Computed values

DFT-PBEsol predicts that orthorhombic Sc₂In₃AlN₆ (Amm2) (+3% uniaxial strain along [010]) has a m_e* of 0.18 m_0. PBE+U predicts that monoclinic NaTlV₂O₆ (C2/c) has a lattice constant a of 10.96 Å, a b of 10.42 Å, a unit-cell parameter c of 6.004 Å and a β (conventional cell) of 105.0 deg. MACE-MPA-0+D3(BJ) (machine-learned potential) gives Zn5C2Te (P-62m) (-2% biaxial strain in the (0001) plane) (remark: without LO-TO splitting) an ω_max(Γ) of 584 cm^-1. DFT-PBEsol gives orthorhombic NiCrO₄ (Cmcm) (+0.5% uniaxial strain along [100]) a largest local spin magnetic moment μ_spin of 1.388 Bohr magnetons, an E_strain of 0.144 meV/atom and a uniaxial stress (+ tensile, − compressive) of 0.892 GPa. DFT-PBEsol predicts that A15 Nb₃Pt (at 8 GPa) has a calculated VBM–CBM gap of 0.00 eV. As measured, Nb3Pt (A15, Pm-3n) at ambient pressure has a band gap of 0 eV (a metal, no gap). SevenNet-0 (machine-learned potential) gives monoclinic Ga₂AlPAs₂ (Pm) (-1% biaxial strain in the (001) plane) a volume per atom of 22.4 Å³/atom. DFT-PBE gives Au4GaAl7 (R3m) (remark: doubtful: it includes the strain energy of another functional's geometry) an enthalpy of formation of -0.40 eV atom⁻¹. PBE+D3(BJ) gives trigonal In₄Ga₄S₃Se₅ (P3m1) (+6.75% shear strain between [1-100] and [0001]) (remark: doubtful: the cell's symmetry or starting geometry may have kept it from a lower structure) a m_e* of 0.12 m_0. DFT-PBEsol predicts that cubic CsRbPbCl₆ (F4̄3m) has an enthalpy of formation of -1.38 eV atom⁻¹. DFT-PBEsol predicts that fluorite-type HgF₂ (on the lattice of CdF2) has a polycrystalline shear modulus in the Voigt-Reuss-Hill approximation of 31.41 GPa, an E_VRH of 88.18 GPa, a C11 of 200.7 GPa, a C12 of 128.9 GPa and a C44 of 28.75 GPa. DFT-PBE gives cubic perovskite AgMgF₃ (Pm3̄m) a calculated VBM–CBM gap of 2.08 eV. SCAN predicts that trigonal Si₂GeSn (P3m1) (+2.4% biaxial strain in the (10-10) plane, other dimensions held) has a density of states within about 0.2 eV of the Fermi energy of 0.021 states/eV per atom.